Calculated properties

Calculations on I-42d CuGaSe2(110) on F-43m BeTe(110) with r2SCAN+rVV10 yield a VBO (film relative to the substrate) of 0.12 eV.
Calculations on Ti2Pd on an AlGaN2 (000-1) substrate with DFT (r2SCAN) yield an interface energy of -0.53 J m⁻².
Calculations on K2NiF4-type Ba2ZrS4 (110) deposited on rhombohedral KTbS2 (0001) with r2SCAN+rVV10 yield a work per unit area to separate the interface into two free surfaces of 0.23 J m⁻², a d_min (film–substrate) of 3.34 angstrom and an interface dipole barrier of 2.30 eV.
With DFT (r2SCAN), we obtain for Tl3Co in contact with Al2O3 (remark: a learned potential made the glass; this method failed a lab check: effective work function on HfO₂) an effective workfunction Φ_eff of 3.848 eV.